First-principles data

We ran optB88-vdW//rev-vdW-DF2 on Al(CH$_{3}$CH(CH$_{2}$)CH$_{3}$)2Cp(ads) on aluminum/cobalt-terminated CoAl(110) (remark: the same calculation in rev-vdW-DF2 missed its lab check on binding energies) and found that its G$_{ads}$ (harmonic), 10 Pa, 200 °C is -1.24 eV, its G$_{ads}$ (harmonic), 10 Pa, 300 °C is -0.89 eV and its G$_{ads}$ (harmonic), 10 Pa, 400 °C is -0.55 eV.
We ran rev-vdW-DF2 on BHCl$_{2}$/Cu(111) (remark: this method missed its lab check on binding energies) and found that its G$_{ads}$ (harmonic), 10 Pa, 200 °C is 0.55 eV, its G$_{ads}$ (harmonic), 10 Pa, 300 °C is 0.79 eV and its G$_{ads}$ (harmonic), 10 Pa, 400 °C is 1.04 eV.
We ran RPBE//rev-vdW-DF2 on Co/Si-terminated CoSi(100) with adsorbed O$_{2}$ (remark: the same calculation in rev-vdW-DF2 missed its lab check on binding energies; some starts fell apart, so it may be short-lived) and found that its G$_{ads}$ (harmonic), 10 Pa, 200 °C is -0.47 eV, its G$_{ads}$ (harmonic), 10 Pa, 300 °C is -0.22 eV and its G$_{ads}$ (harmonic), 10 Pa, 400 °C is 0.03 eV.
When Al/Sc-terminated Al$_{3}$Sc(111) with adsorbed CH$_{3}$CHCHC(CH$_{3}$)O is calculated with optB88-vdW//rev-vdW-DF2 (remark: the same calculation in rev-vdW-DF2 missed its lab check on binding energies), the G$_{ads}$ (harmonic), 10 Pa, 200 °C is -0.85 eV, the G$_{ads}$ (harmonic), 10 Pa, 300 °C is -0.55 eV and the G$_{ads}$ (harmonic), 10 Pa, 400 °C is -0.26 eV.
We ran rev-vdW-DF2 on CH$_{3}$NH$_{2}$ on Si-terminated tetragonal MoSi$_{2}$(112) (remark: this method missed its lab check on binding energies) and found that its G$_{ads}$ (harmonic), 10 Pa, 200 °C is 0.01 eV, its G$_{ads}$ (harmonic), 10 Pa, 300 °C is 0.25 eV and its G$_{ads}$ (harmonic), 10 Pa, 400 °C is 0.49 eV.
We ran r²SCAN+rVV10//rev-vdW-DF2 on CO adsorbed on Co(0001) (remark: the same calculation in rev-vdW-DF2 missed its lab check on binding energies) and found that its G$_{ads}$ (harmonic), 10 Pa, 200 °C is -0.56 eV, its G$_{ads}$ (harmonic), 10 Pa, 300 °C is -0.34 eV and its G$_{ads}$ (harmonic), 10 Pa, 400 °C is -0.11 eV.
When CH4 adsorbed on Al-terminated Al3Ta(110) is calculated with optB88-vdW//rev-vdW-DF2 (remark: the same calculation in rev-vdW-DF2 missed its lab check on binding energies), the G$_{ads}$ (harmonic), 10 Pa, 200 °C is 0.63 eV, the G$_{ads}$ (harmonic), 10 Pa, 300 °C is 0.78 eV and the G$_{ads}$ (harmonic), 10 Pa, 400 °C is 0.93 eV.
When MoH2Cp2 adsorbed on Si-terminated Mo3Si(110) is calculated with r²SCAN+rVV10//rev-vdW-DF2 (remark: the same calculation in rev-vdW-DF2 missed its lab check on binding energies), the G$_{ads}$ (harmonic), 10 Pa, 200 °C is -0.14 eV, the G$_{ads}$ (harmonic), 10 Pa, 300 °C is 0.15 eV and the G$_{ads}$ (harmonic), 10 Pa, 400 °C is 0.43 eV.
We ran rev-vdW-DF2 on TiI4(ads) on Ti5Si3(0001) with Si/Ti termination (remark: this method missed its lab check on binding energies; the program warned about an electronic state; some starts fell apart, so it may be short-lived) and found that its G$_{ads}$ (harmonic), 10 Pa, 200 °C is -2.23 eV, its G$_{ads}$ (harmonic), 10 Pa, 300 °C is -1.95 eV and its G$_{ads}$ (harmonic), 10 Pa, 400 °C is -1.68 eV.
When cyclo[CH(SiH3)CHCHCHCH] adsorbed on Si-terminated MnP-type RhSi(011) (axes b < a < c) is calculated with optB88-vdW//rev-vdW-DF2 (remark: the same calculation in rev-vdW-DF2 missed its lab check on binding energies; a pose with a barely broken bond is lower; some starts fell apart, so it may be short-lived), the G$_{ads}$ (harmonic), 10 Pa, 200 °C is -0.18 eV, the G$_{ads}$ (harmonic), 10 Pa, 300 °C is 0.14 eV and the G$_{ads}$ (harmonic), 10 Pa, 400 °C is 0.45 eV.
We ran r²SCAN+rVV10//rev-vdW-DF2 on HCHO/Rh(211) (remark: the same calculation in rev-vdW-DF2 missed its lab check on binding energies; the slab's lower magnetic state isn't used) and found that its G$_{ads}$ (harmonic), 10 Pa, 200 °C is -0.44 eV, its G$_{ads}$ (harmonic), 10 Pa, 300 °C is -0.20 eV and its G$_{ads}$ (harmonic), 10 Pa, 400 °C is 0.05 eV.
When HF adsorbed on Mo(110) is calculated with rev-vdW-DF2 (remark: this method missed its lab check on binding energies), the G$_{ads}$ (harmonic), 10 Pa, 200 °C is 0.62 eV, the G$_{ads}$ (harmonic), 10 Pa, 300 °C is 0.81 eV and the G$_{ads}$ (harmonic), 10 Pa, 400 °C is 1.00 eV.
We ran rev-vdW-DF2 on SiI3N(CH3)2 adsorbed on Si-terminated ZrSi2(021) (axes c < a < b) (remark: this method missed its lab check on binding energies; some starts fell apart, so it may be short-lived) and found that its G$_{ads}$ (harmonic), 10 Pa, 200 °C is 0.37 eV, its G$_{ads}$ (harmonic), 10 Pa, 300 °C is 0.65 eV and its G$_{ads}$ (harmonic), 10 Pa, 400 °C is 0.94 eV.
We ran rev-vdW-DF2 on surface-bound Al(CH$_{3}$CH(CH$_{3}$)O)Cl$_{2}$ on Al$_{3}$Ti (110), Al-terminated (remark: this method missed its lab check on binding energies) and found that its G$_{ads}$ (harmonic), 10 Pa, 200 °C is -1.25 eV, its G$_{ads}$ (harmonic), 10 Pa, 300 °C is -0.96 eV and its G$_{ads}$ (harmonic), 10 Pa, 400 °C is -0.68 eV.
We ran r²SCAN+rVV10//rev-vdW-DF2 on SiH$_{3}$Cl/NiSi(010) (Ni/Si-terminated, axis convention b < a < c) (remark: the same calculation in rev-vdW-DF2 missed its lab check on binding energies; some starts fell apart, so it may be short-lived) and found that its G$_{ads}$ (harmonic), 10 Pa, 200 °C is 0.07 eV, its G$_{ads}$ (harmonic), 10 Pa, 300 °C is 0.32 eV and its G$_{ads}$ (harmonic), 10 Pa, 400 °C is 0.57 eV.
When adsorbed SiCl$_{4}$ on Si-terminated NiSi$_{2}$(111) is calculated with optB88-vdW//rev-vdW-DF2 (remark: the same calculation in rev-vdW-DF2 missed its lab check on binding energies), the G$_{ads}$ (harmonic), 10 Pa, 200 °C is 0.66 eV, the G$_{ads}$ (harmonic), 10 Pa, 300 °C is 0.89 eV and the G$_{ads}$ (harmonic), 10 Pa, 400 °C is 1.12 eV.
We ran RPBE//rev-vdW-DF2 on a H$_{2}$ surface species on C54-TiSi$_{2}$(131) with Si and Ti in the outermost layer (axis lengths a < b < c) (remark: the same calculation in rev-vdW-DF2 missed its lab check on binding energies) and found that its G$_{ads}$ (harmonic), 10 Pa, 200 °C is 0.74 eV, its G$_{ads}$ (harmonic), 10 Pa, 300 °C is 0.92 eV and its G$_{ads}$ (harmonic), 10 Pa, 400 °C is 1.10 eV.
We ran RPBE//rev-vdW-DF2 on AlClF2 adsorbed on Al/Ir-terminated IrAl(110) (remark: the same calculation in rev-vdW-DF2 missed its lab check on binding energies) and found that its G$_{ads}$ (harmonic), 10 Pa, 200 °C is -0.13 eV, its G$_{ads}$ (harmonic), 10 Pa, 300 °C is 0.14 eV and its G$_{ads}$ (harmonic), 10 Pa, 400 °C is 0.40 eV.
When RuO3 adsorbed on Al-terminated RuAl(100) is calculated with optB88-vdW//rev-vdW-DF2 (remark: the same calculation in rev-vdW-DF2 missed its lab check on binding energies), the G$_{ads}$ (harmonic), 10 Pa, 200 °C is -5.32 eV, the G$_{ads}$ (harmonic), 10 Pa, 300 °C is -5.02 eV and the G$_{ads}$ (harmonic), 10 Pa, 400 °C is -4.73 eV.
When CHCCHCCHCHO/Ru(0001) is calculated with r²SCAN+rVV10//rev-vdW-DF2 (remark: the same calculation in rev-vdW-DF2 missed its lab check on binding energies), the G$_{ads}$ (harmonic), 10 Pa, 200 °C is -5.51 eV, the G$_{ads}$ (harmonic), 10 Pa, 300 °C is -5.15 eV and the G$_{ads}$ (harmonic), 10 Pa, 400 °C is -4.81 eV.
We ran rev-vdW-DF2 on adsorbed CH$_{3}$CH$_{2}$CH$_{2}$CH$_{3}$ on Si-terminated NbSi$_{2}$(10$\bar{1}$2) (remark: this method missed its lab check on binding energies) and found that its G$_{ads}$ (harmonic), 10 Pa, 200 °C is 0.71 eV, its G$_{ads}$ (harmonic), 10 Pa, 300 °C is 0.93 eV and its G$_{ads}$ (harmonic), 10 Pa, 400 °C is 1.15 eV.
When AlH(CH$_{3}$)Cl(ads) on Al-terminated CuAl$_{2}$(001), θ phase is calculated with r²SCAN+rVV10//rev-vdW-DF2 (remark: the same calculation in rev-vdW-DF2 missed its lab check on binding energies), the G$_{ads}$ (harmonic), 10 Pa, 200 °C is -0.60 eV, the G$_{ads}$ (harmonic), 10 Pa, 300 °C is -0.34 eV and the G$_{ads}$ (harmonic), 10 Pa, 400 °C is -0.07 eV.
We ran r²SCAN+rVV10//rev-vdW-DF2 on Ir(CH$_{2}$CHCH$_{2}$)$_{3}$/Ir(211) (remark: the same calculation in rev-vdW-DF2 missed its lab check on binding energies) and found that its G$_{ads}$ (harmonic), 10 Pa, 200 °C is -4.89 eV, its G$_{ads}$ (harmonic), 10 Pa, 300 °C is -4.58 eV and its G$_{ads}$ (harmonic), 10 Pa, 400 °C is -4.27 eV.
When CH$_{3}$NH$_{2}$/Ni(111) is calculated with RPBE//rev-vdW-DF2 (remark: the same calculation in rev-vdW-DF2 missed its lab check on binding energies), the G$_{ads}$ (harmonic), 10 Pa, 200 °C is 0.79 eV, the G$_{ads}$ (harmonic), 10 Pa, 300 °C is 1.04 eV and the G$_{ads}$ (harmonic), 10 Pa, 400 °C is 1.28 eV.